| compound | space group | case | method | remark | energy difference ΔE with respect to the Cm arrangement having 40% dissimilar-atom pairs [meV per atom] |
|---|---|---|---|---|---|
| Al2In2S3Se | C2/m | ordered, space group C2/m, 60% unlike pairs | DFT (LDA) | doubtful: it includes the strain energy of another functional's geometry | -12.93 |